## tetragonal Ca₁₀CuAg in I4/mmm, +2.4% biaxial (110) strain at constant perpendicular cell length
HSE results
density of states within about 0.4 eV of the Fermi level: 0.833 states/eV per atom
energy relative to the unstrained cell: 6.667 meV/atom
mean in-plane stress, positive in tension: 1.090 GPa

## tetragonal FeCo₂AlC in P4/mmm
r²SCAN+rVV10 results
density of states within about 0.4 eV of the Fermi level: 0.559 states/eV per atom
spin polarisation near the Fermi level: -33.25 %
largest spin moment on one atom: 2.098 μB

## delta-MoN in P63mc
optB86b-vdW results
density of states within about 0.4 eV of the Fermi level: 0.412 states/eV per atom

## tetragonal ordered Ta₀.₅Nb₁.₅WZn in I4mm
GGA-PBEsol results
density of states within about 0.4 eV of the Fermi level: 0.524 states/eV per atom
shear modulus (Hill average): 89.89 GPa
Young's modulus (Hill average): 234.7 GPa
highest zone-centre vibration of the computed cell: 243.1 cm⁻¹
energy of mixing from Nb2WZn and Ta2WZn in the P4/mmm structure: 0.328 meV/atom
Poisson's ratio (Hill average): 0.305